Calculated properties

NaInBiSb3 (Pnma), temperature: 600, bands: hse06, doping: 19 by Boltzmann transport in two models of scattering (r2SCAN's bands fitted to HSE06's, with spin-orbit coupling) -> two-signed Seebeck coefficient at 600 K 0.0 μV K⁻¹
tungsten disilicide (C222) by Boltzmann transport in two models of scattering (r2SCAN's bands fitted to HSE06's, with spin-orbit coupling) -> two-signed Seebeck coefficient at 600 K 100 μV K⁻¹
LiBaYCd3Sb4 (P2_1/m), temperature: 600, bands: hse06, doping: 19 by Boltzmann transport in two models of scattering (r2SCAN's bands fitted to HSE06's, with spin-orbit coupling) -> two-signed Seebeck coefficient at 600 K 0.0 μV K⁻¹